Computed values

Q: What does r²SCAN give for hexagonal Nb₃ScO₆ (0001) (P6₃22)?
A: The surface energy is 1.61 J/m².